DFT-r2SCAN gives Si1 V1 W1 (No. 189) a formation energy from the elements of -0.28 eV per atom.
rVV10 predicts that Ni1 Pt1 Si2 (No. 26) (remark: doubtful: it includes the strain energy of another functional's geometry) has a formation energy from the elements of -0.47 eV per atom.
DFT-PBEsol gives Sn2SiGeS8 (C2) a formation energy from the elements of -0.38 eV per atom.
DFT-PBEsol predicts that Cd5 S2 Se2 Te1 (No. 119) has a formation energy from the elements of -0.53 eV per atom.
PBE+D3(BJ) gives Al3 In1 O6 (No. 146) (remark: doubtful: it includes the strain energy of another functional's geometry) a formation energy from the elements of -2.69 eV per atom.
DFT (LDA) predicts that defect pyrochlore CsW2O6 has a formation energy from the elements of -2.52 eV per atom.
DFT-PBEsol predicts that a sheet of SnGeSb4Te6Se2 has a formation energy from the elements of -0.14 eV per atom.
PBE+D3(BJ) gives a two-dimensional crystal of Mo1 S4 W1 (No. 8) (thickness 1 layer) a formation energy from the elements of -0.90 eV per atom.
DFT-PBEsol predicts that CdGa2Se4 (cadmium gallium selenide) (No. 111) has a formation energy from the elements of -0.57 eV per atom.
DFT-PBEsol gives As6 Ga1 In5 (No. 8) a formation energy from the elements of -0.20 eV per atom.
AM05 gives C14 Laves phase ZrRe2 (remark: doubtful: it includes the strain energy of another functional's geometry) a formation energy from the elements of -0.34 eV per atom.
DFT-r2SCAN gives Al2 Ga2 O8 Si1 (No. 8) a formation energy from the elements of -2.75 eV per atom.
DFT-r2SCAN gives FeSi-type chromium monosilicide a formation energy from the elements of -0.12 eV per atom. In experiments on CrSi (P213), the formation enthalpy is -53.3 kJ/mol (298 K, Knudsen effusion mass spectrometry).
PET-MAD-S 1.6 (machine-learned potential) predicts that Cs2 Se3 (No. 36) has a formation energy from the elements of -1.01 eV per atom.
DFT-PBE gives Ga6 K1 Na3 (No. 107) (remark: doubtful: it includes the strain energy of another functional's geometry) a formation energy from the elements of -0.08 eV per atom.
DFT-PBE predicts that As2 Cd1 Sr1 Zn1 (No. 156) (remark: doubtful: it includes the strain energy of another functional's geometry) has a formation energy from the elements of -0.60 eV per atom.
PBE+D3(BJ) predicts that a two-dimensional crystal of Mo1 Nb1 S4 (No. 8) (thickness 1 layer) has a formation energy from the elements of -0.98 eV per atom.
DFT-PBE gives BaCO3 (barium carbonate) (No. 12) (remark: doubtful: it includes the strain energy of another functional's geometry) a formation energy from the elements of -2.26 eV per atom. When BaCO3 (witherite, Pnma) is measured, the formation enthalpy is -1219 kJ/mol (298 K).
SevenNet-0 (machine-learned potential) gives Ge2 Se1 Te1 (No. 11) (remark: doubtful: it includes the strain energy of another functional's geometry) a formation energy from the elements of -0.16 eV per atom.
PET-OMAD-S (machine-learned potential) gives Cd1 Se4 Zn3 (No. 215) a formation energy from the elements of -0.64 eV per atom.
MS2 predicts that Bi4 Br1 I3 Se4 (No. 6) has a formation energy from the elements of -0.50 eV per atom.
vdW-DF-cx predicts that Pd2GeSi (Pmn21) (remark: doubtful: it includes the strain energy of another functional's geometry) has a formation energy from the elements of -0.47 eV per atom.
SevenNet-l3i5 (machine-learned potential) gives As3 Ga5 In1 Sb3 (No. 8) a formation energy from the elements of -0.22 eV per atom.
PW91 predicts that In2GaAlS6 (R3) (remark: doubtful: it includes the strain energy of another functional's geometry) has a formation energy from the elements of -0.71 eV per atom.
MACE-MPA-0 (machine-learned potential) gives Zr2SnGeO8 (I-42m) a formation energy from the elements of -2.61 eV per atom.
PBE+D3(BJ) predicts that YTe3 (Cmcm) has a formation energy from the elements of -0.98 eV per atom.
DFT-PBEsol gives Ge4 Mg1 Te12 Zn3 (No. 6) a formation energy from the elements of -0.10 eV per atom.
MACE-MPA-0 (machine-learned potential) predicts that MgSn2O5 (Cmcm) has a formation energy from the elements of -2.06 eV per atom.
PET-MAD-S 1.6 (machine-learned potential) predicts that a sheet of TaSnSe2S2 (Pm) (1 layer) (remark: doubtful: it includes the strain energy of another functional's geometry) has a formation energy from the elements of -0.72 eV per atom.
PBEsol+D3(BJ) gives a two-dimensional crystal of Ga1 In1 Se2 (No. 164) (thickness 1 layer) (remark: doubtful: it includes the strain energy of another functional's geometry) a formation energy from the elements of -0.36 eV per atom.
MACE-MPA-0 (machine-learned potential) gives tetragonal bismuth oxyiodide (remark: doubtful: it includes the strain energy of another functional's geometry) a formation energy from the elements of -1.15 eV per atom.
DFT-PBEsol predicts that Pb1 S1 Se1 Sn1 (No. 160) has a formation energy from the elements of -0.50 eV per atom.